First-principles data

Compound; Space group; Case; Theory; Remark; Result
tetragonal ScIr2In; No. 123; neutral indium monovacancy, 32-site supercell, all Δμ = 0 relative to the elemental phases; MACE-MPA-0 (machine-learned potential); -; E_f 2.9 eV
monoclinic Sc3In2Se6; No. 12; (010) surface plane, 17.3 Å slab; r2SCAN meta-GGA; -; mean density of states in a window of roughly ±0.2 eV centred on EF 0.291 states/eV per atom
cubic LaFeF6; No. 225; (001) surface plane, 12.8 Å slab; r2SCAN meta-GGA; -; magnetic moment 0.6 μB per atom
tetragonal CaRh2Ge2; No. 139; -; r2SCAN+SOC; -; mean density of states in a window of roughly ±0.4 eV centred on EF 0.331 states/eV per atom
monoclinic In2GaTe3; No. 12; (100) surface plane, 19.2 Å slab; r2SCAN meta-GGA; -; theoretical band-gap energy 0.0 eV
NaSrAs; F-43m; (110) surface, 15.1 Å film; rVV10; -; electron affinity (EA) 3.1 eV
monoclinic BaPt4Pd8; No. 12; neutral platinum-on-palladium antisite (14-fold site), 26-site supercell, all Δμ = 0 relative to the elemental phases; PET-OMat-S (machine-learned potential); -; E_f 0.1 eV
tetragonal Cd3SnSe4; No. 121; (100) surface plane, 12.5 Å slab; r2SCAN meta-GGA; -; electron affinity (EA) 4.8 eV
tetragonal Pd4CuAl3; No. 123; -; SCAN+rVV10; doubtful; mean density of states in a window of roughly ±0.2 eV centred on EF 0.299 states/eV per atom
orthorhombic Al3B2P5; No. 44; -; MACE-MPA-0 (machine-learned potential); -; formation enthalpy -0.3 eV per atom
cubic Fe13Ge3; No. 221; -; r2SCAN meta-GGA; -; "mean density of states in a window of roughly ±0.4 eV centred on EF 0.637 states/eV per atom; spin polarization around the Fermi energy -44.73 %; largest local spin magnetic moment μ_spin 2.882 μB"
tetragonal AuNi5Te8; No. 119; cobalt on the nickel site (4-fold site), substituted fraction x = 1/10; r2SCAN+rVV10; -; substitution energy E_sub 0.6 eV
monoclinic chromium(V) fluoride (CrF5); No. 15; chlorine on the fluorine site (site 2 of 3), substituted fraction x = 1/30; rVV10; -; "net spin magnetic moment per cell 6 μB; largest local spin magnetic moment μ_spin 0.876 μB"
AgCuSn; F-43m; -; DFT (PBEsol); -; "mean density of states in a window of roughly ±0.2 eV centred on EF 0.353 states/eV per atom; mean Fermi speed 11.73 10⁵ m/s; GH 23.56 GPa; E_VRH 65.21 GPa; c11 122.5 GPa; c12 78.85 GPa"
monoclinic HfPt4S4Se6; No. 8; sheet, thickness of 2 layers; HISS+SOC; doubtful; electron affinity (EA) 4.6 eV
A15 Nb3Ir; -; gallium on the iridium site, 25% Ga-doped; r2SCAN meta-GGA; -; "lattice parameter a 5.149 Å; ⟨dNN⟩ (dopant site, 12-fold coordination) 2.882 Å; atomic volume change ΔΩ/Ω0 0.037 %"